Within r²SCAN, Sc2IrGa3 [Fmmm] is found to have an electrons per atom (filled shells, Sc 3d) of 1.8, a band centre from the Fermi level (filled shells, Sc 3d) of -2.34 eV, an electrons per atom (filled shells, Ir 5d) of 8.1, a band centre from the Fermi level (filled shells, Ir 5d) of -2.76 eV, an electrons per atom (filled shells, Ga 4s) of 1.1 and a band centre from the Fermi level (filled shells, Ga 4s) of -7.14 eV.
Cu3Mn2F12·12H2O [P-1, no. 2] was studied in r2SCAN+U, where its energy of formation equals -1.5 eV/atom.
Sc3Hf2Cu3 [Immm, no. 71] was studied in r²SCAN, where its electrons per atom (filled shells, Sc 3d) equals 1.9, its band centre from the Fermi level (filled shells, Sc 3d) equals -1.78 eV, its electrons per atom (filled shells, Hf 5d) equals 3.2, its band centre from the Fermi level (filled shells, Hf 5d) equals -1.71 eV, its electrons per atom (filled shells, Cu 3d) equals 9.7 and its band centre from the Fermi level (filled shells, Cu 3d) equals -3.36 eV.
Within r2SCAN+rVV10, C16H16CdO10S [C2, no. 5] is found to have an energy of formation of -0.5 eV/atom.
Within r²SCAN, SrLa3Al2 [Pmc21, no. 26] is found to have an elastic constant (C44) of 20.8 GPa, an elastic constant (C55) of 22.1 GPa and an elastic constant (C66) of 18.6 GPa.
La8GaSn2 [C2/m] was studied in r²SCAN, where its electrons per atom (filled shells, Ga 4p) equals 2.0, its band centre from the Fermi level (filled shells, Ga 4p) equals -1.41 eV, its electrons per atom (filled shells, Sn 5s) equals 1.3, its band centre from the Fermi level (filled shells, Sn 5s) equals -7.21 eV, its electrons per atom (filled shells, Sn 5p) equals 2.8 and its band centre from the Fermi level (filled shells, Sn 5p) equals -1.99 eV.
Within r2SCAN+rVV10, C12H7LaN2O7 [Cc] is found to have a mean Bader charge (La) of 2.30 e, a mean Bader charge (C) of 0.58 e, a mean Bader charge (O) of -1.27 e, a mean Bader charge (N) of -1.33 e and a mean Bader charge (H) of 0.34 e.
Within r2SCAN+U, NiGa(BO3)2 [P-1, no. 2] is found to have an electrons per atom (filled shells, Ni 3d) of 8.0, a band centre from the valence band top (filled shells, Ni 3d) of -3.33 eV, an electrons per atom (filled shells, Ga 4s) of 0.5, a band centre from the valence band top (filled shells, Ga 4s) of -6.86 eV, an electrons per atom (filled shells, Ga 4p) of 0.8 and a band centre from the valence band top (filled shells, Ga 4p) of -4.83 eV.
Rb2CrF5 [Pnma, no. 62] was studied in r2SCAN+U, where its bulk over shear modulus equals 1.72, its longitudinal sound speed equals 4.10 km/s, its transverse sound speed equals 2.34 km/s, its mean sound speed equals 2.61 km/s, its Debye temperature equals 307 K and its minimum lattice thermal conductivity equals 0.77 W/(m K).
LiCd4Ge5O14(OH) [P-1, no. 2] was studied in r²SCAN, where its field gradient Vzz (Li) equals 0.126 ×10²¹ V/m², its field gradient's asymmetry (Li) equals 0.26, its quadrupole coupling size (Li) equals 0.121 MHz, its highest NQR line (Li) equals 0.061 MHz, its field gradient Vzz (H) equals 1.58 ×10²¹ V/m² and its field gradient's asymmetry (H) equals 0.22.
ScSI [Pmmn, no. 59] was studied in r2SCAN+rVV10, where its mean electron mass equals 2.00 m_e.
Within r2SCAN+U+rVV10, Cs2PbNiBr6 [Fm-3m, no. 225] is found to have an energy above hull of 34 meV/atom, a density of 5.02 g/cm³ and a formation energy with spin-orbit coupling of -1.317 eV/atom.
C11H9F3N4O2 [P-1, no. 2] was studied in r2SCAN+SOC, where its valence spin splitting equals 0.00 meV, its valence spin splitting coefficient α equals 0.00 eV Å, its conduction spin splitting equals 0.00 meV and its conduction spin splitting coefficient α equals 0.00 eV Å.
C12H17KO [P21, no. 4] was studied in r2SCAN+rVV10 (remark: elastically unstable), where its density equals 1.24 g/cm³.
Within r²SCAN, YZn5 [P63/mmc] is found to have a field gradient Vzz (Y) of -3.39 ×10²¹ V/m² and a field gradient's asymmetry (Y) of 0.62.
Within r²SCAN, AcPdTeO6 [P-31c, no. 163] is found to have an energy above hull of 13 meV/atom, a cohesive energy of 4.74 eV/atom, a density of 7.00 g/cm³ and a formation energy with spin-orbit coupling of -1.737 eV/atom.